Calculated properties

According to r2SCAN, H at an interstitial site in amorphous In-Zn oxide (In:Zn = 1:5 at. ratio) (mean value over samples) (remark: a learned potential made the glass; the activation energy is too high, to judge by measurements) has an E_m (long-range, from the deepest site), q = +1 of 1.16 eV.

At the RPBE level, a Mg atom occupying a Si lattice site in nickel monosilicide (#62) (remark: not checked against measurements) shows a defect formation energy relative to the lowest-energy Mg site at the Ni-rich limit where a native defect becomes spontaneous of 0.00 eV, a defect formation energy relative to the lowest-energy Mg site at the Si-rich limit where a native defect becomes spontaneous of 0.58 eV and an E_f − E_f,min for Mg sites at mid-range chemical potentials of 0.00 eV.

At the TASK level, As_Si at a Si dangling-bond site backed by three O atoms near the SiO2/4H-SiC{0001} interface (depth 4.6 Å in a-SiO2 from interface 1, on Si-face 4H-SiC (0001)) (remark: one site in one model; one charge is only metastable; the same calculation in HSE06 missed its lab check) shows a 0/-1 trap level above the valence band edge of 4H-SiC of 3.51 eV.

At the scalar-relativistic Hartree-Fock level, an isolated pair of neutral Br and Lu atoms (lowest electronic state found, classical scattering by the repulsive part of the potential, by centre-of-mass energy) (remark: not checked against measurements) shows a momentum-transfer cross section at 100 eV of 5.05 Å², a momentum-transfer cross section at 300 eV of 3.12 Å², a momentum-transfer cross section at 1000 eV of 1.73 Å² and a momentum-transfer cross section at 3000 eV of 0.964 Å².

According to DD-r2SCAN, a pair made of a Si atom occupying a Ga lattice site and an O-site vacancy in IGZO (#10) (ordered cation arrangement, at the O site with 1 Ga and 3 In nearest neighbours, mean distance 2.15 Å, net magnetization 1 μB in charge state +2 and 0 μB in charge state +1, metastable structure in charge state +1) (remark: one charge is never the lowest (negative U); the pair isn't bound at some charges; such barriers missed their lab check, and real ones can be far lower) has a ΔE_b for e⁻ capture (Marcus), initial charge state +2 of 0.00 eV, a classical activation energy for hole capture at charge +1, from the CC diagram of 1.30 eV and a nonradiative hole capture barrier in the Marcus approximation, charge state +1 before capture of 1.68 eV.

According to PBEsol on HSE06 geometries, a Ge-site vacancy in alpha-quartz germanium oxide (charge -3, spin 1/2, about C1 symmetry, nucleus: Ge with 4 O at 1.73 to 1.77 Å, 1.77 Å from the atom with the most spin) (remark: this charge is never the stable one; another electronic state than HSE06's; the isotropic part lacks core polarization) has an isotropic ⁷³Ge hyperfine constant of 26.6 MHz and a ⁷³Ge axial hyperfine parameter b (defined by A∥ = a + 2b) of 0.39 MHz.

According to transition-state theory on r2SCAN+rVV10, (cyclopentadienyl)trimethoxohafnium adsorbed on hydroxylated m-ZrO2(-111) with 4.5 × 10¹⁴ bridging OH/cm² (at a gas pressure of 10 Pa, in a 1.33 nm² simulation cell) (remark: not checked against measurements; includes a rearrangement of the surface) has a log10 of the equilibrium fractional coverage of the molecular (non-dissociated) precursor state at 250 °C, ignoring its reactions of 0.0.

At the PBE0-D3(BJ) level, the gas-phase reaction Rh(MeCp)(CO)2 → Rh(MeCp)(CO) + CO (remark: not checked against measurements; a ground state's spin is unsure) shows a bond dissociation enthalpy at 298 K of 236.0 kJ mol⁻¹ and a ΔS_rxn at 298 K and 1 bar of 154 J/(mol K).

At the HSE06-D3//r2SCAN+rVV10 level, B2H6 adsorbed on fluorinated monoclinic HfO2(-111), with 18.3 F per nm² (coverage 0.76 per nm², intact) (remark: not checked against measurements; the surface is metastable, as it has a lower form) shows an adsorption energy (negative if bound) of -0.41 eV.

According to r2SCAN on r2SCAN+rVV10 geometries, the reaction Si-N + H2S → Si-SH + H-N of one molecule with one Si-N bond in non-crystalline Si3N4 (one bond selected for low TS and product energies, r = 1.65 Å, CN(attacked Si) = 4 N, CN(leaving N) = 3 Si, angles to the bond at the leaving atom 118° and 132°) (remark: the same calculation in r2SCAN+rVV10 missed its lab check on reaction energies; a learned potential made the glass; the molecule splits at another bond first; the attacked bond doesn't fully break) has a ΔE_rxn (vs. free molecule + empty glass, negative = favourable) of 0.82 eV.

At the RPBE//r2SCAN+rVV10 level, the etch step F2(g) → F (on a further Si and a further Si) + F (on the site's own Si), with the surface's Si-Si and Si-Ge parted (the first reaction of F2 near the Si-Ge back bond of (*Ge)2(*GeH)SiH; Ge in place of three of the site's Si neighbours) on Si(100)-(2×1), with one H on each dimer atom (1.18 nm² cell) (remark: not checked against measurements) shows a reaction energy relative to the separated reactants of -4.86 eV.

According to PBEsol, a (111)-stacked superlattice of perovskite-structured SrTiO3 and SrHfO3 (period: 3 + 1 cation planes, stress: zero, space group: P-1) (remark: not checked against measurements) has a calculated energy band gap of 2.30 eV.

According to r2SCAN+rVV10//rev-vdW-DF2, CH3OH* dissociation to CH2OH* + H* on Cl/Rh(111) with 6.0 Cl atoms/nm² (periodic surface cell of 1.01 square nanometres) (remark: the same calculation in rev-vdW-DF2 missed its lab check on clean surfaces' barriers; any barrier to entering the layer is left out; the slab's lower magnetic state isn't used) has a transition-state energy relative to the gas-phase reactant of -0.12 eV.

At the rev-vdW-DF2 level, atomic C adlayer on Si-terminated NbSi2(10-12) (periodic surface cell of 1.53 square nanometres) (remark: the surface itself rearranges; at best metastable in rev-vdW-DF2; lies above a mixture of thinner and denser layers in rev-vdW-DF2) shows a work function Φ at 7.8 nm⁻² of 4.85 eV, a Bader net charge per adsorbed species (mean) at 7.8/nm² of -2.04 e, a work function Φ at 9.1 nm⁻² of 4.89 eV, a Bader net charge per adsorbed species (mean) at 9.1/nm² of -2.05 e, a work function Φ at 9.8 nm⁻² of 4.71 eV and a Bader net charge per adsorbed species (mean) at 9.8/nm² of -2.06 e.

At the transition-state theory on PBEsol with r2SCAN+rVV10's prefactor level, a single Al adatom at an A step (with a square microfacet), with Si in every second site of its edge, of Al(111) (remark: the same calculation in r2SCAN+rVV10 missed its lab check on barriers; the adatom is metastable, as it's lower once it enters or rearranges the surface; the added element's arrangement is assumed) shows a Γ_hop per path for step descent at 25 °C of 7.1e+06 s⁻¹, a Γ_hop per path for step descent at 100 °C of 1.2e+08 s⁻¹, a Γ_hop per path for step descent at 250 °C of 2.8e+09 s⁻¹ and a Γ_hop per path for step descent at 400 °C of 1.6e+10 s⁻¹.

At the RPBE level, Mg at the (10-11)[1-210] symmetric tilt grain boundary of hcp Ru (1 solute atom per 0.66 nm²) (remark: the same calculation in r2SCAN missed its lab check) shows a min E_seg vs. substitutional solute in bulk Ru (E_seg < 0: segregation favored) of -0.30 eV.

According to HISS, interstitial H near the interface of amorphous SiO2 on amorphous InGaZnO4 (model 2) (depth of 0.1 Å in amorphous InGaZnO4 from interface 1, 1 O neighbor(s) in charge state +1, 1 In and 1 Zn neighbor(s) in charge state -1, E_F = E_VBM of a-InGaZnO4, referenced to molecular H2) (remark: one site in one model; not checked against measurements) has a formation energy for a defect charge of +1 of -3.81 eV and a formation energy for a defect charge of -1 of 3.84 eV.

According to HSE06 on r2SCAN geometries, an O atom (bonded to 2 Ga and 1 Zn; 3.07 Å from the defect) at interstitial H (charge -1; as a hydroxyl; nearest metals Zn at 2.6 Å, Zn at 2.6 Å, Zn at 2.6 Å, Zn at 2.7 Å and Zn at 2.7 Å) in gallium zinc oxide (amorphous, 2 Ga per 1 Zn) (remark: such values missed their lab check; a learned potential made the glass; metals trap two of the electrons, and in HSE06 such forms are almost never as stable as charge +1; includes a lasting rearrangement of the glass) has a ¹⁷O C_Q of 5.61 MHz.

According to r2SCAN, an O atom (bonded to 3 In and 1 Zn; 3.41 Å from the defect) at interstitial H (charge +1; as a hydroxyl; nearest metals In at 2.6 Å, In at 2.6 Å, In at 2.7 Å, In at 3.1 Å and In at 3.3 Å) in amorphous indium gallium zinc oxide with an atomic ratio of In:Ga:Zn = 3:1:2 (remark: such values missed their lab check; a learned potential made the glass) has a ¹⁷O C_Q of 4.07 MHz and an electric field gradient asymmetry parameter of 0.37.

At the DD-r2SCAN level, a C atom occupying an As lattice site in zinc blende gallium(III) arsenide (#216) (global-minimum configuration found for each charge state) shows a diagonal component of the isotropic elastic dipole tensor, P_11 = P_22 = P_33 (charge state -1, E_F at VBM, positive for lattice expansion) of -12.7 eV.

At the r2SCAN + Boltzmann transport with a constant mean free path level, Hg2K (#74) (crystal structure from r²SCAN, cell edges a, b, c in order of increasing length) (remark: this method missed its lab check) shows an apparent carrier conc. n_Hall at 295 K (from magnitude of avg. R_H) of 2.30 ×10²² cm⁻³ and a 295 K Hall mobility per nm of MFP of 1.48 cm²/(V s).

According to HSE06, In on Sn's site in rutile SnO2 (P42/mnm) (remark: a lower state may be missing; a charge may not be stable; the carriers may be the host's own; a further charge may be stable; not checked against measurements) has a most positive thermodynamically stable charge state of 1 e.

At the transition-state theory on ωB97M-V//PBE0-D3(BJ) level, the gas-phase reaction Si(NHEt)(OMe)3 → SiH(OMe)3 + HN=CHMe (remark: not checked against measurements) shows a log10 of the HPL rate constant k∞ in s⁻¹ at 200 °C of -22.4, a log10 of the HPL rate constant k∞ in s⁻¹ at 300 °C of -16.2 and a log10 of the HPL rate constant k∞ in s⁻¹ at 400 °C of -11.8.

At the r2SCAN-D4//ωB97X-D3(BJ) level, the gas-phase dissociative ionization e⁻ + SnMe3(NC4H8) → SnMe3⁺ + NC4H8 + 2 e⁻ (ligand: pyrrolidino) (remark: not checked against measurements) shows a thermochemical onset at 0 K of 8.78 eV.

At the detailed balance with unit sticking on rev-vdW-DF2 level, CH2NH adspecies on the Si termination of Mo5Si3(110) (remark: this method missed its lab check on binding energies) shows a log10 k_des(200 °C) in s⁻¹ of -5.0, a log10 k_des(300 °C) in s⁻¹ of -1.0 and a log10 k_des(400 °C) in s⁻¹ of 1.8.

According to PBEsol + Landauer transport, the Mo-terminated A15 Mo3Al(001) / 4 atomic planes of hcp Ru(0001) / Mo-terminated A15 Mo3Al(001) junction (written from the bottom layer up, lattice-matched with 4:15:4 surface cells, strains up to 2.3%, close-packed rows misoriented by 14° at the lower interface and 14° at the upper) (remark: the same calculation in r2SCAN missed its lab check on sharp joins of pure metals; an idealized interface; a layer is distorted or partly rebuilt; a lower structure may exist) has an areal resistance of 3.41 fΩ m², an average probability of electron reflection of 65.1 % and an area-normalized Landauer conductance of 0.1905 ×10¹⁵ S/m².

According to scalar-relativistic r2SCAN, the F–Zr pair (neutral atoms, isolated) (lowest electronic state found, unrestricted calculation) has a ⟨S²⟩ at 0.45 Å of 0.76, a ⟨S²⟩ at 0.5 Å of 0.76, a ⟨S²⟩ at 0.6 Å of 0.77, a ⟨S²⟩ at 0.7 Å of 3.75, a ⟨S²⟩ at 0.8 Å of 3.75 and a ⟨S²⟩ at 0.9 Å of 3.75.

According to r2SCAN with a full core hole, an O atom (neighbours Ga at 1.93 Å (which has 4 O), Ga at 1.96 Å (3 O), Ga at 2.01 Å (4 O), In at 2.41 Å (5 O); 2.36 Å from the defect) at an O vacancy (charge 0; the missing O was bonded to 3 Ga; nearest metals Ga at 1.4 Å, Ga at 1.7 Å, Ga at 2.1 Å, Ga at 3.5 Å and Ga at 3.5 Å) in amorphous indium gallium zinc oxide with an atomic ratio of In:Ga:Zn = 1:3:2 (1 eV line broadening, absolute energy scale set by the measured peak of ZnO) (remark: not checked against measurements; a learned potential made the glass) has an O K-edge σ_abs at peak 1 of 3 of 1.34 Mb, an O K-edge absorption cross section at the 2nd of 3 peaks of 0.99 Mb and an O K-edge XANES peak cross-section (peak 3 of 3) of 0.83 Mb.

According to ωB97M-V//ωB97X-D3(BJ), the gas-phase dissociation NbF2Cl2⁺ → NbFCl2 + F⁺ (remark: not checked against measurements) has a dissociation energy (T = 0 K) of 14.81 eV.

At the r2SCAN ΔSCF on HSE06 geometries level, an O atom (bonded to 4 Al at 1.85 to 1.91 Å; 4.5 Å from the defect's centre; 3.5 Å into the amorphous Al2O3 from the interface) at an O vacancy (charge +2; 5.2 Å into the amorphous Al2O3 from the interface) in a stack of a-ZrO2/a-Al2O3 stack (remark: atoms' shifts narrowly missed their lab check; one small model of the interface; includes a wider rearrangement of the stack) shows an O 1s core-level shift (CLS) referenced to the same atom in the defect-free cell of 1.92 eV.

At the HSE06 level, an N dangling bond (backed by three Ga) with added H near the interface of Al2SiO5 on GaN(0001) (1.3 Å deep in GaN, interface 2, N-face (000-1) GaN/Al2SiO5) (remark: one site in one model; shallow levels aren't counted; a lower structure may be missing) shows a q (E_VBM ≤ E_F ≤ E_CBM, GaN) of 0.00 e.

At the LAK on r2SCAN geometries level, an O atom (bonded to 1 In, 1 Ga and 1 Zn; to 1 In, 2 Ga and 1 Zn without the defect; 3.22 Å from the defect) at interstitial H (charge +1; as a hydroxyl; nearest metals Zn at 2.4 Å, Ga at 2.5 Å, In at 2.7 Å, Zn at 2.8 Å and Ga at 3.1 Å) in amorphous indium gallium zinc oxide with an atomic ratio of In:Ga:Zn = 2:1:1 (remark: such values missed their lab check; a learned potential made the glass) shows a ¹⁷O C_Q of 3.22 MHz.